Simulation summary

* tetragonal potassium indium tantalum selenide (KIn₂TaSe₄) (I-42m): PBEsol single-crystal elastic constant C33 31.48 GPa, single-crystal elastic constant C44 3.57 GPa, highest Γ-point phonon frequency of the simulation cell 274.1 1/cm, Voigt-Reuss-Hill Poisson ratio ν_VRH 0.352, longitudinal sound velocity vl (polycrystalline) 2.382 km s⁻¹, polycrystalline transverse sound velocity 1.139 km s⁻¹